DFT results

According to DFT-r2SCAN, F-43m GaAs with [Sn_Ga] = 1.4×10²¹ cm⁻³ (6.25% of Ga sites) (periodic array of neutral dopants, at the undoped r2SCAN lattice, site symmetry -43m) (remark: not checked against measurements) has a mean nearest-neighbor distance of Sn of 2.617 Å, a displacement of Sn from the lattice site of 0.00 Å and a mean nearest-neighbor distance of the replaced atom in the undoped host of 2.454 Å.
At the DFT-r2SCAN level, Ia-3 In2O3 with 9.5×10²⁰ Sn atoms/cm³ occupying 3.12% of the In positions (periodic array of neutral dopants, site beside 6 O, at the undoped r2SCAN lattice, site symmetry -3) (remark: not checked against measurements; another form is close in energy, and other methods may prefer it) shows a mean nearest-neighbor distance of Sn of 2.096 Å, a displacement of Sn from the lattice site of 0.00 Å, a mean nearest-neighbor distance of the replaced atom in the undoped host of 2.183 Å, a mean linear lattice strain if the cell were freed of 0.103 %, a linear lattice strain per dopant density of 1.08 Å³ and a calculated change in the band gap from the dopants' lattice strain alone of -0.018 eV.